Calculated properties

compound  system  theory  remark  result
InGaZnO<sub>4</sub> (amorphous, low density, 5.53 g/cm³)  In atom (bonded to 5 O at 2.01 to 2.32 Å), melt-quench model no. 4, without defects  HSE06 on r2SCAN geometries  such values missed their lab check, which had only other elements; a learned potential made the glass; the sign means little, as η is near 1  ¹¹⁵In NQCC (C_Q) 286 MHz
amorphous indium gallium zinc oxide with an atomic ratio of In:Ga:Zn = 2:1:1  In atom (bonded to 5 O and 1 H; to 6 O without the defect; 2.26 Å from the defect) at an O vacancy holding two H (charge +2; as one H on metal and a hydroxyl; the missing O was bonded to 4 In; nearest metals In at 2.0 Å, In at 2.3 Å, In at 2.4 Å, In at 2.7 Å and In at 3.6 Å)  LAK on r2SCAN geometries  such values missed their lab check, which had only other elements; a learned potential made the glass  ¹¹⁵In NQCC (C_Q) 301 MHz
amorphous indium gallium zinc oxide with an atomic ratio of In:Ga:Zn = 3:1:2  In atom (with a share of the trapped electrons; neighbours O at 2.11, 2.15, 2.16, 2.28 and 2.41 Å; nearest metal In at 2.98 Å; 2.26 Å from the defect) at an O vacancy holding one H (charge -1; as H on metal; the missing O was bonded to 4 In; nearest metals In at 1.9 Å, In at 2.0 Å, In at 2.3 Å, In at 2.3 Å and Ga at 3.5 Å)  LAK on r2SCAN geometries  such values missed their lab check, which had only other elements; a learned potential made the glass; metals trap two of the electrons, and in HSE06 such forms are almost never as stable as charge +1  ¹¹⁵In NQCC (C_Q) 266 MHz; EFG asymmetry parameter η 0.21
amorphous In<sub>2</sub>O<sub>3</sub> (a-In<sub>2</sub>O<sub>3</sub>)  In atom (bonded to 6 O; 3.94 Å from the defect) at an O vacancy (charge 0; the missing O was bonded to 4 In; nearest metals In at 1.8 Å, In at 2.0 Å, In at 2.6 Å, In at 3.0 Å and In at 3.7 Å)  HSE06 on r2SCAN geometries  such values missed their lab check, which had only other elements; a learned potential made the glass; it may ionize in a larger cell  ¹¹⁵In NQCC (C_Q) -187 MHz